PbTi₂O₅ (Pmmn, No. 59) by r2SCAN+U → mass that the first step gives off as O2 1.7 %
SrLa₇Cu₄Sn₄O₂₄ (Pm, No. 6) by DFT-r2SCAN → mass that the first step gives off as O2 0.4 %
Li₅Ni₃Sn₂O₁₀ (P1, No. 1) by r2SCAN+U → mass that the first step gives off as O2 1.3 %